rhombohedral NaScBi2O6 (R3) (biaxially strained by +1.5% in the (0001) plane) was studied in MACE-MPA-0 (machine-learned potential), where its energy relative to the unstrained cell equals 3.989 meV/atom and its mean in-plane stress, positive in tension equals 2.891 GPa.